Simulation summary

RhAuPb4 in I422, +2% biaxial strain in (001), no Poisson relaxation by DFT (PBE) -> mean distance to the nearest neighbour 3.038 Å, shortest distance from Pb to its first shell of neighbours 3.092 Å, longest distance from Pb to its first shell of neighbours 3.851 Å
ordered Sn0.25Si0.75O2 in C2/m, +2% biaxial strain in (010), no Poisson relaxation by DFT (PBEsol) -> mean distance to the nearest neighbour 1.816 Å, shortest distance from O to its first shell of neighbours 1.774 Å, longest distance from O to its first shell of neighbours 2.014 Å
CsTlCl2 in P-3m1, fixed CsTlBr2 cell by DFT (PBE) -> mean distance to the nearest neighbour 3.498 Å, mean distance from the Cl site to its 6 nearest neighbours 3.544 Å
kesterite Cu2NiSnSe4, +1.5% biaxial strain in (110), no Poisson relaxation by DFT (PBEsol) -> mean distance to the nearest neighbour 2.373 Å, shortest distance from Sn to its first shell of neighbours 2.633 Å, longest distance from Sn to its first shell of neighbours 2.644 Å